Calculated properties

When an O atom (bonded to 2 In and 2 Zn; 3.33 Å from the defect) at an O vacancy holding one H (charge -1; as H on metal; the missing O was bonded to 2 In and 2 Zn; nearest metals Zn at 1.8 Å, Zn at 1.9 Å, In at 2.4 Å, In at 3.1 Å and Zn at 3.5 Å) in non-crystalline In–Ga–Zn oxide with [In]:[Ga]:[Zn] = 2:1:3 is calculated with r²SCAN (remark: such values missed their lab check; a learned potential made the glass; the structure isn't a minimum in HSE06; it may ionize in a larger cell; metals trap two of the electrons, and in HSE06 such forms are almost never as stable as charge +1), the ¹⁷O C_Q is 3.57 MHz and the EFG asymmetry parameter η is 0.70. When an O atom (bonded to 4 Zn; 3.17 Å from the defect) at an O vacancy (charge 0; the missing O was bonded to 1 Ga and 3 Zn; nearest metals Ga at 1.4 Å, Zn at 1.7 Å, Zn at 2.0 Å, Zn at 2.3 Å and Zn at 3.4 Å) in amorphous Ga-Zn-O with Ga:Zn = 1:5 is calculated with LAK on r²SCAN geometries (remark: such values missed their lab check; a learned potential made the glass), the ¹⁷O C_Q is 2.40 MHz. When an O atom (bonded to 1 In and 2 Ga; 2.49 Å from the defect) at an O vacancy with one H 3.9 Å away (charge -1; as H on metal; the missing O was bonded to 1 In, 2 Ga and 1 Zn; the metals nearest to the vacant site are Ga at 1.8 Å, In at 2.0 Å, In at 2.2 Å, Zn at 2.5 Å and In at 3.2 Å) in non-crystalline In–Ga–Zn oxide with [In]:[Ga]:[Zn] = 1:2:1 is calculated with HSE06 on r²SCAN geometries (remark: such values missed their lab check; a learned potential made the glass; the structure isn't a minimum in HSE06; metals trap two of the electrons, and in HSE06 such forms are almost never as stable as charge +1), the ¹⁷O C_Q is 5.42 MHz. We ran LAK on r²SCAN geometries on an O atom (bonded to 1 In, 1 Ga and 2 Zn; 2.93 Å from the defect) at an O vacancy holding two H (charge 0; as two H on metals; the missing O was bonded to 2 Ga and 2 Zn; nearest metals Zn at 1.9 Å, Ga at 2.0 Å, Ga at 2.1 Å, Zn at 2.4 Å and Zn at 3.4 Å) in non-crystalline In–Ga–Zn oxide with [In]:[Ga]:[Zn] = 1:3:2 (remark: such values missed their lab check; a learned potential made the glass) and found that its ¹⁷O C_Q is 3.96 MHz. When an O atom (bonded to 3 In and 1 Ga; 2.94 Å from the defect) at an O vacancy with one H 2.6 Å away (charge -1; as H on metal; the missing O was bonded to 3 In and 1 Ga; the metals nearest to the vacant site are In at 1.7 Å, Ga at 2.2 Å, In at 2.2 Å, Ga at 2.5 Å and Ga at 3.5 Å) in amorphous In-Ga oxide (In:Ga = 2:1) is calculated with r²SCAN (remark: such values missed their lab check; a learned potential made the glass; metals trap two of the electrons, and in HSE06 such forms are almost never as stable as charge +1), the ¹⁷O C_Q is 2.88 MHz and the EFG asymmetry parameter η is 0.20. When an O atom (bonded to 1 In and 3 Zn; 2.93 Å from the defect) at interstitial H (charge +1; as a hydroxyl; nearest metals Zn at 2.4 Å, Zn at 2.4 Å, Zn at 2.6 Å, Zn at 2.6 Å and In at 2.7 Å) in amorphous In-Zn-O with In:Zn = 1:5 is calculated with r²SCAN (remark: such values missed their lab check; a learned potential made the glass), the ¹⁷O C_Q is 1.14 MHz and the EFG asymmetry parameter η is 0.66. We ran HSE06 on r²SCAN geometries on an O atom (bonded to 3 In; 2.73 Å from the defect) at interstitial H (charge -1; as H on metal; nearest metals Ga at 1.5 Å, Ga at 2.5 Å, Ga at 2.7 Å, In at 2.9 Å and In at 3.2 Å) in non-crystalline In–Ga–Zn oxide with [In]:[Ga]:[Zn] = 2:3:1 (remark: such values missed their lab check; a learned potential made the glass; usually not the lowest form at this charge) and found that its ¹⁷O C_Q is 6.35 MHz. When an O atom (bonded to 2 In and 1 Ga at 1.99 to 2.08 Å) in non-crystalline In–Ga–Zn oxide with [In]:[Ga]:[Zn] = 10:1:1 (defect-free, quenched sample 7) is calculated with LAK on r²SCAN geometries (remark: such values missed their lab check; a learned potential made the glass), the ¹⁷O C_Q is 2.67 MHz. When an O atom (bonded to 2 In and 1 Zn; 3.41 Å from the defect) at an O vacancy with one H 2.0 Å away (charge -1; as H on metal; the missing O was bonded to 1 In and 3 Zn; the metals nearest to the vacant site are In at 1.6 Å, Zn at 1.9 Å, Zn at 2.1 Å, Zn at 2.6 Å and Zn at 3.3 Å) in amorphous In-Zn-O with In:Zn = 1:1 is calculated with LAK on r²SCAN geometries (remark: such values missed their lab check; a learned potential made the glass; it may ionize in a larger cell; metals trap two of the electrons, and in HSE06 such forms are almost never as stable as charge +1), the ¹⁷O C_Q is 5.02 MHz. We ran HSE06 on r²SCAN geometries on an O atom (bonded to 1 Ga and 2 Zn; 3.93 Å from the defect) at interstitial H (charge -1; as H on metal; nearest metals Ga at 1.6 Å, Zn at 2.1 Å, Zn at 2.8 Å, Ga at 2.9 Å and Zn at 3.5 Å) in amorphous Ga-Zn-O with Ga:Zn = 2:1 (remark: such values missed their lab check; a learned potential made the glass; usually not the lowest form at this charge; includes a lasting rearrangement of the glass) and found that its ¹⁷O C_Q is 5.57 MHz. We ran LAK on r²SCAN geometries on an O atom (bonded to 2 In and 2 Ga; 3.22 Å from the defect) at an O vacancy (charge +2; the missing O was bonded to 2 In and 2 Ga; nearest metals Ga at 2.2 Å, Ga at 2.3 Å, In at 2.3 Å, In at 2.4 Å and Ga at 3.6 Å) in amorphous In-Ga oxide (In:Ga = 3:1) (remark: such values missed their lab check; a learned potential made the glass) and found that its ¹⁷O C_Q is 3.02 MHz. When an O atom (bonded to 1 In, 1 Ga and 2 Zn; 3.86 Å from the defect) at interstitial H (charge +1; as a hydroxyl; nearest metals Zn at 2.4 Å, In at 2.7 Å, In at 2.8 Å, Zn at 2.9 Å and Ga at 3.2 Å) in amorphous In-Ga-Zn oxide (In:Ga:Zn = 1:4:1) is calculated with r²SCAN (remark: such values missed their lab check; a learned potential made the glass), the ¹⁷O C_Q is 3.44 MHz and the EFG asymmetry parameter η is 0.80.